DFT results

Task: estimate the Boltzmann equation in PET-MAD, on a structure that the potential relaxed and DFT didn't result for TiTaIrPtSi2 in Pmm2 (temperature: 300).
Answer: coherence fraction κC/κL at 300 K (MLIP, BTE) 0.17 %, τ_4ph⁻¹/τ_tot⁻¹ for heat-carrying phonons at T = 300 K (machine-learned potential, Boltzmann equation) 3.1 %, phonon MFP at 50% of cumulative κL at 300 K from the Boltzmann transport equation with an MLIP 206.5 nm, κ_lat (a axis, 300 K, MLIP-BTE) 35.22 W m⁻¹ K⁻¹, lattice contribution to the thermal conductivity along b at 300 K (Boltzmann transport, ML interatomic potential) 33.78 W m⁻¹ K⁻¹ and lattice thermal conductivity along [001] at 300 K obtained by solving the BTE with MLIP force constants 30.75 W m⁻¹ K⁻¹

Q: What does r2SCAN+U give for La1 O6 Sb1 Ti1 in #149?
A: The calculated smallest direct gap is 3.73 eV.

Q: What does an optimally tuned hybrid give for O5 P2 in #15?
A: The calculated Eg is 8.59 eV.
When O5 P2 (amorphous) is measured, the optical gap is 8.6 eV (UV absorption edge).

Task: estimate the r2SCAN+rVV10 result for O6 Te2 Zr1 in #205.
Answer: calculated density 4.35 g cm⁻³, energy relative to the most stable decomposition products 64 meV per atom and atomization energy per atom 5.08 eV/atom

Task: estimate the r2SCAN+rVV10 result for Ga2 Hg1 S2 in #166.
Answer: rigidity modulus 16 GPa and elastic modulus (E) 40 GPa

Q: What does HSE06+D3 give for Ga1 I1 Te1 in #31?
A: The volume is 33.1 A^3/atom.

Task: estimate the r2SCAN+rVV10 result for Al1 F4 Li1 in #14.
Answer: volume 9.5 A^3/atom

Q: What does G0W0 with spin-orbit coupling give for Al3 In2 Li1 S8 in #160?
A: The calculated Eg is 2.57 eV.